We ran vdW-DF2 on HBr on O-precovered Ru(0001) (quarter monolayer, hcp hollows, 2×2 periodicity) (molecular adsorption, coverage 0.99 nm⁻²) (remark: at best metastable, as a reacted form is lower in r2SCAN+rVV10) and found that its shortest bond from adsorbate Br to surface Ru is 2.91 Å. We ran rev-vdW-DF2 on SiBr$_{4}$ adsorbed at the bare (110) facet of RuAl (molecular adsorption, coverage 1.00 nm⁻²) (remark: at best metastable, as a reacted form is lower in r2SCAN+rVV10) and found that its shortest bond from adsorbate Br to surface Ru is 2.64 Å.